Computed values

| compound | case | theory | remark | result |
|---|---|---|---|---|
| amorphous In2O3 | O atom (bonded to 4 In at 2.08 to 2.33 Å), defect-free, quenched sample 5 | r2SCAN with semicore states | such values missed their lab check; a learned potential made the glass | ¹⁷O quadrupole coupling C_Q (eQV_zz/h) 1.99 MHz |
| amorphous Ga-Zn-O with Ga:Zn = 2:1 | O atom (bonded to 2 Ga and 1 Zn at 1.81 to 2.05 Å), defect-free, quenched sample 6 | r2SCAN with semicore states | such values missed their lab check; a learned potential made the glass | ¹⁷O quadrupole coupling C_Q (eQV_zz/h) 4.35 MHz |
| amorphous Ga-Zn oxide (Ga:Zn = 1:1) | O atom (bonded to 3 Ga; 2.89 Å from the defect) at an O vacancy holding two H (charge +2; as one H on metal and a hydroxyl; the missing O was bonded to 2 Ga and 1 Zn; nearest metals Zn at 1.7 Å, Ga at 1.8 Å, Ga at 3.0 Å, Ga at 3.1 Å and Ga at 3.6 Å) | HSE06 on r2SCAN geometries | such values missed their lab check; a learned potential made the glass; includes a lasting rearrangement of the glass | ¹⁷O quadrupole coupling C_Q (eQV_zz/h) 5.42 MHz |
| amorphous In-Ga-O with In:Ga = 1:2 | O atom (bonded to 2 In and 1 Ga; 3.76 Å from the defect) at interstitial H (charge +1; as a hydroxyl; nearest metals Ga at 2.4 Å, In at 2.8 Å, Ga at 2.8 Å, In at 3.0 Å and Ga at 3.1 Å) | HSE06 on r2SCAN geometries | such values missed their lab check; a learned potential made the glass | ¹⁷O quadrupole coupling C_Q (eQV_zz/h) 5.59 MHz |
| a-In–Ga–Zn–O with cation ratio In:Ga:Zn = 1:1:2 | O atom (bonded to 2 Ga and 1 Zn; 2.74 Å from the defect) at interstitial H (charge +1; as a hydroxyl; nearest metals Zn at 2.4 Å, Zn at 2.6 Å, Ga at 2.6 Å, In at 2.8 Å and Ga at 2.8 Å) | HSE06 on r2SCAN geometries | such values missed their lab check; a learned potential made the glass | ¹⁷O quadrupole coupling C_Q (eQV_zz/h) 5.73 MHz |
| a-In–Ga–Zn–O with cation ratio In:Ga:Zn = 2:3:1 | O atom (bonded to 1 In and 2 Ga; to 2 In and 1 Ga without the defect; 3.81 Å from the defect) at an O vacancy (charge +2; the missing O was bonded to 1 In, 2 Ga and 1 Zn; nearest metals Zn at 2.2 Å, Ga at 2.3 Å, Ga at 2.3 Å, In at 2.5 Å and Ga at 3.3 Å) | r2SCAN | such values missed their lab check; a learned potential made the glass; includes a lasting rearrangement of the glass | ¹⁷O quadrupole coupling C_Q (eQV_zz/h) -2.88 MHz; quadrupolar asymmetry parameter η_Q 0.44 |
| amorphous In-Zn-O with In:Zn = 1:3 | O atom (bonded to 2 In and 1 Zn; 1.66 Å from the defect) at interstitial H (charge +1; as a hydroxyl; nearest metals Zn at 2.3 Å, Zn at 2.4 Å, In at 2.7 Å, Zn at 2.9 Å and Zn at 3.2 Å) | HSE06 on r2SCAN geometries | such values missed their lab check; a learned potential made the glass; includes a lasting rearrangement of the glass | ¹⁷O quadrupole coupling C_Q (eQV_zz/h) 2.86 MHz |
| amorphous In-Ga-O with In:Ga = 2:1 | O atom (bonded to 1 In and 2 Ga; 2.75 Å from the defect) at interstitial H (charge +1; as a hydroxyl; nearest metals In at 2.4 Å, In at 2.4 Å, In at 3.0 Å, Ga at 3.1 Å and Ga at 3.1 Å) | HSE06 on r2SCAN geometries | such values missed their lab check; a learned potential made the glass | ¹⁷O quadrupole coupling C_Q (eQV_zz/h) 5.97 MHz |
| a-In–Ga–Zn–O with cation ratio In:Ga:Zn = 4:1:1 | O atom (bonded to 3 In; 3.14 Å from the defect) at interstitial H (charge -1; as a hydroxyl; nearest metals Zn at 2.3 Å, In at 2.6 Å, In at 2.6 Å, Zn at 2.9 Å and In at 3.0 Å) | LAK on r2SCAN geometries | such values missed their lab check; a learned potential made the glass; it may ionize in a larger cell; metals trap two of the electrons, and in HSE06 such forms are almost never as stable as charge +1 | ¹⁷O quadrupole coupling C_Q (eQV_zz/h) 4.10 MHz |
| amorphous In-Ga-Zn oxide (In:Ga:Zn = 3:1:1) | O atom (bonded to 2 In, 1 Ga and 1 Zn; 3.09 Å from the defect) at interstitial H (charge -1; as a hydroxyl; nearest metals Zn at 2.6 Å, In at 2.9 Å, In at 2.9 Å, Ga at 3.0 Å and In at 3.1 Å) | LAK on r2SCAN geometries | such values missed their lab check; a learned potential made the glass; it may ionize in a larger cell; metals trap two of the electrons, and in HSE06 such forms are almost never as stable as charge +1 | ¹⁷O quadrupole coupling C_Q (eQV_zz/h) 2.79 MHz |
| a-In–Ga–Zn–O with cation ratio In:Ga:Zn = 3:2:1 | O atom (bonded to 2 In and 1 Ga; 2.39 Å from the defect) at interstitial H (charge -1; as H on metal; nearest metals In at 1.8 Å, Ga at 1.9 Å, Ga at 2.3 Å, In at 2.6 Å and Ga at 3.7 Å) | HSE06 on r2SCAN geometries | such values missed their lab check; a learned potential made the glass; usually not the lowest form at this charge; includes a lasting rearrangement of the glass | ¹⁷O quadrupole coupling C_Q (eQV_zz/h) 4.47 MHz |
| amorphous InGaZnO4 of low density (4.75 g/cm³) | O atom (bonded to 2 Ga and 1 Zn; 2.86 Å from the defect) at an O vacancy (charge +2; the missing O was bonded to 2 In and 1 Ga; nearest metals Ga at 2.1 Å, In at 2.3 Å, In at 3.2 Å, In at 3.2 Å and Zn at 4.0 Å) | HSE06 on r2SCAN geometries | such values missed their lab check; a learned potential made the glass; includes a lasting rearrangement of the glass | ¹⁷O quadrupole coupling C_Q (eQV_zz/h) 5.25 MHz |
| a-In–Ga–Zn–O with cation ratio In:Ga:Zn = 10:1:1 | O atom (bonded to 3 In and 1 Zn; 3.43 Å from the defect) at an O vacancy holding one H (charge -1; as H on metal; the missing O was bonded to 4 In; nearest metals In at 1.7 Å, In at 1.9 Å, In at 2.6 Å, In at 2.6 Å and In at 4.0 Å) | HSE06 on r2SCAN geometries | such values missed their lab check; a learned potential made the glass; it may ionize in a larger cell; metals trap two of the electrons, and in HSE06 such forms are almost never as stable as charge +1 | ¹⁷O quadrupole coupling C_Q (eQV_zz/h) -2.10 MHz |
| amorphous In-Ga-Zn oxide (In:Ga:Zn = 1:4:1) | O atom (bonded to 1 In, 1 Ga and 1 Zn; 2.97 Å from the defect) at an O vacancy holding two H (charge 0; as two H on metals; the missing O was bonded to 1 In, 1 Ga and 2 Zn; nearest metals Zn at 1.9 Å, Zn at 2.0 Å, In at 2.2 Å, Ga at 2.3 Å and Ga at 3.6 Å) | r2SCAN | such values missed their lab check; a learned potential made the glass; includes a lasting rearrangement of the glass | ¹⁷O quadrupole coupling C_Q (eQV_zz/h) 5.34 MHz; quadrupolar asymmetry parameter η_Q 0.39 |
| amorphous In-Ga-Zn oxide (In:Ga:Zn = 2:1:3) | O atom (bonded to 3 In and 1 Ga; to 2 In and 1 Ga without the defect; 3.64 Å from the defect) at an O vacancy with one H 3.6 Å away (charge -1; as H on metal; the missing O was bonded to 1 In, 2 Ga and 1 Zn; the metals nearest to the vacant site are Ga at 1.3 Å, In at 1.7 Å, Zn at 2.7 Å, Ga at 3.1 Å and Zn at 3.3 Å) | HSE06 on r2SCAN geometries | such values missed their lab check; a learned potential made the glass; metals trap two of the electrons, and in HSE06 such forms are almost never as stable as charge +1 | ¹⁷O quadrupole coupling C_Q (eQV_zz/h) -2.68 MHz |
| a-In–Ga–Zn–O with cation ratio In:Ga:Zn = 1:3:6 | O atom (bonded to 1 Ga and 2 Zn at 1.80 to 1.95 Å), defect-free, quenched sample 8 | r2SCAN with semicore states | such values missed their lab check; a learned potential made the glass; the sign means little, as η is near 1 | ¹⁷O quadrupole coupling C_Q (eQV_zz/h) -3.13 MHz |